[transition-state theory on HSE06-D3(BJ)//r2SCAN+rVV10] O-Ru(CO)3(tmm·H)* on amorphous SiO2 (4.1 OH nm⁻²) formed by chemisorption of Ru(tmm)(CO)3 at a surface O-H site, reaction Ru(CO)3(tmm·H)* + H2 → Ru(CO)2(tmm·H)(H2)* + CO, A = 1.45 nm², P = 10 Pa (remark: not checked against measurements; a lower path may exist; one patch of a glass that a learned potential made; the ligand could probably leave far faster unaided; the slab has a lower form; with estimated vibrations): log10 of the site-normalized net reaction rate in s⁻¹ at 150 °C, with competing channels neglected = -14.2, log10 of the site-normalized net reaction rate in s⁻¹ at 250 °C, with competing channels neglected = -10.8, log10 of the site-normalized net reaction rate in s⁻¹ at 350 °C, with competing channels neglected = -8.5, log10 of the site-normalized net reaction rate in s⁻¹ at 450 °C, with competing channels neglected = -6.8